compound, case, method, remark, Hf Bader charge (ground state) [e], "final-state Bader charge of Hf, including the core-hole charge [e]"
F-terminated monoclinic HfO₂(001) (7.6 bridging F/nm²), "surface Hf atom (bonded to 4 O and 2 F, and to Cl of the adsorbate; 1.1 Å below the adsorbate-free surface's top heavy atom) beside intact adsorbed ZrCl4, adsorbed at a surface density of 0.95 × 10¹⁴ per cm²", r2SCAN on r2SCAN+rVV10 geometries, "one of several forms of this termination; the surface is metastable, as it has a lower form", 2.65, 2.79